Computed values

According to r2SCAN meta-GGA, a nearest-neighbor Hᵢ–Hᵢ pair in low quartz (SiO₂) (charge 0, atom: Si with 4 O at 1.61 to 1.62 Å, 2.5 Å from the defect) has a ground-state partial charge on silicon from Bader analysis of 3.23 e and a shift in the QTAIM atomic charge of Si from its value in the defect-free crystal of 0.00 e.
According to r2SCAN on r2SCAN+rVV10 geometries, a surface Si atom (bonded to Cl and Si, and to 2 F of the adsorbate; level with the adsorbate-free surface's top heavy atom) beside reacted NF3 (split into N (on Si) and 3 × F (on Si)) on Si(100)-(2×1), with one Cl on each dimer atom (coverage 0.85 per nm²) (remark: other products may be lower) has a Bader effective charge of silicon in the ground state of 2.28 e and a Bader charge on core-ionised Si, counting the hole's positive charge of 1.97 e.
At the r2SCAN on r2SCAN+rVV10 geometries level, a Si atom (bonded to 3 Cl and Si, and to N of the surface) of intact adsorbed Si2Cl6 on amorphous Si3N4 with 4.3 NH2 and 4.3 NH per nm² (coverage 0.86 per nm²) (remark: one small patch, and a learned potential made the glass; the surface is metastable, as it has a lower form) shows a Bader effective charge of silicon in the ground state of 2.37 e, a Bader charge on core-ionised Si, counting the hole's positive charge of 1.42 e and a gain in QTAIM electron population of the adsorbate due to the core hole (exaggerates the charge transfer) of 0.32.